Computed values

When a (100)-oriented surface of orthorhombic antiperovskite Ca3GeO [#62] (Ca-terminated, with CaGeO beneath) is calculated with r2SCAN (remark: The ionisation energy lies outside the usual range, so it may be wrong), the change in distance of the outermost Ca atoms from the slab midplane on relaxation is -0.34 angstrom.
When a (011)-oriented surface of MgAu2F8 [#14] (F-terminated, with F, Au, F and F beneath) is calculated with r2SCAN, the change in distance of the outermost F atoms from the slab midplane on relaxation is -0.23 angstrom.
We ran r2SCAN on the (100) surface of defect chalcopyrite HgGa2S4 [I-4] (ending in half a plane of S over half a plane of S and HgGa2) and found that its change in distance of the outermost S atoms from the slab midplane on relaxation is 0.10 angstrom.
We ran r2SCAN on the (100) surface of ZrRhGe [Pnma] (ending in Zr over Rh) and found that its change in distance of the outermost Zr atoms from the slab midplane on relaxation is -0.27 angstrom.
We ran r2SCAN on the (0001) surface of YV6Sn6 [P6/mmm] (ending in half a plane of Sn over Sn) and found that its change in distance of the outermost Sn atoms from the slab midplane on relaxation is 0.08 angstrom.
We ran r2SCAN on a (10-11)-oriented surface of Er5NiPb3 [#193] (terminated by a half-occupied layer of Er2Ni, with Pb beneath) and found that its change in distance of the outermost Er atoms from the slab midplane on relaxation is -0.38 angstrom and its change in distance of the outermost Ni atoms from the slab midplane on relaxation is -0.10 angstrom.
We ran r2SCAN on the (100) surface of Rb [Im-3m] (ending in Rb over Rb) and found that its change in distance of the outermost Rb atoms from the slab midplane on relaxation is 0.02 angstrom.
When a (22-1)-oriented surface of AgNi(CO3)2 [#15] (O-terminated, with O and 2 O beneath) is calculated with r²SCAN+U, the change in distance of the outermost O atoms from the slab midplane on relaxation is -0.19 angstrom.